First-principles data

## Mo₃Ti₂ in C2/m, (100) surface plane, 19.0 Å film
r2SCAN+rVV10 results
remark: doubtful: it includes the strain energy of another functional's geometry
specific surface energy: 2.68 J/m²

## Ag₂PtBa₄ in C2/m, (110) surface plane, 13.5 Å film
SG4 results
remark: doubtful: it includes the strain energy of another functional's geometry
specific surface energy: 0.57 J/m²

## NbNiO₄ in C2/m, (001) surface plane, 12.2 Å film
HSE03 results
remark: doubtful: it includes the strain energy of another functional's geometry
specific surface energy: -0.15 J/m²

## ordered In₀.₆Al₀.₄P₀.₆As₀.₄ in Imm2, (100) surface plane, 6.1 Å film
MACE-MPA-0+D3(BJ) (machine-learned potential) results
specific surface energy: 0.82 J/m²

## CsAuSe3 in C2/c, (001) surface, 14.1 Å film
r2SCAN+SOC results
remark: doubtful: it includes the strain energy of another functional's geometry
specific surface energy: 0.12 J/m²

## InAuTe₂ in P2₁, (100) surface plane, 6.8 Å film
PET-MAD-S 1.6+D3(BJ) (machine-learned potential) results
specific surface energy: 0.23 J/m²

## BiPd₄Pt₄ in I4/mmm, (100) surface plane, 12.7 Å film
HSE06 results
remark: doubtful: it includes the strain energy of another functional's geometry
specific surface energy: 1.59 J/m²

## Sr₂GeO₄ in Fddd, (010) surface plane, 13.0 Å film
r2SCAN+D3(BJ)-ATM results
specific surface energy: 1.19 J/m²

## WAs in I4₁md, (110) surface plane, 5.9 Å film
r2SCAN results
specific surface energy: 1.34 J/m²

## Al₆Rh₅Ru in Immm, (001) surface plane, 12.6 Å film
PET-OMat-S (machine-learned potential) results
specific surface energy: 1.90 J/m²

## ZrZn₂Ge₂ in Cmcm, (110) surface plane, 11.2 Å film
r2SCAN results
specific surface energy: 1.33 J/m²

## Y₂CN₂O₂ in P3̄m1, (112̄0) surface plane, 9.2 Å film
HSE12 results
remark: doubtful: it includes the strain energy of another functional's geometry
specific surface energy: 1.06 J/m²

## Ir2Co4Pt in Imm2, (100) surface, 3.9 Å film
LDA results
remark: doubtful: it includes the strain energy of another functional's geometry
specific surface energy: 3.42 J/m²

## PdF₃ in P321, (101̄0) surface plane, 15.6 Å film
LDA results
remark: doubtful: it includes the strain energy of another functional's geometry
specific surface energy: 0.42 J/m²

## NbTa₂P₃ in R32, (101̄0) surface plane, 6.6 Å film
r2SCAN results
specific surface energy: 2.58 J/m²

## Al₅Ni in P3̄m1, (112̄0) surface plane, 4.2 Å film
r2SCAN results
specific surface energy: 1.30 J/m²

## VTa₃Hf₂C₆ in C2/m, (100) surface plane, 9.4 Å film
PET-OMat-S (machine-learned potential) results
specific surface energy: 3.07 J/m²

## Ga₅Co₂La in Immm, (010) surface plane, 6.8 Å film
r2SCAN results
specific surface energy: 1.33 J/m²

## PdRh in P3m1, (112̄0) surface plane, 6.8 Å film
PET-OMat-S (machine-learned potential) results
specific surface energy: 1.83 J/m²

## GaMg₃ in Pm3̄m, (111) surface plane, 7.5 Å film
LDA results
remark: doubtful: it includes the strain energy of another functional's geometry
specific surface energy: 0.71 J/m²

## Pd₃Pt₂Y in R3̄m, (0001) surface plane, 21.1 Å film
PBEsol results
specific surface energy: 1.62 J/m²

## V₅TaC₄ in C2/m, (100) surface plane, 12.3 Å film
r2SCAN results
specific surface energy: 2.51 J/m²

## CuLa₆Se₅ in C2/m, (010) surface plane, 12.7 Å film
HSEsol results
remark: doubtful: it includes the strain energy of another functional's geometry
specific surface energy: 0.96 J/m²

## Cu₂Au in I4/mmm, (110) surface plane, 8.6 Å film
WC results
remark: doubtful: it includes the strain energy of another functional's geometry
specific surface energy: 1.57 J/m²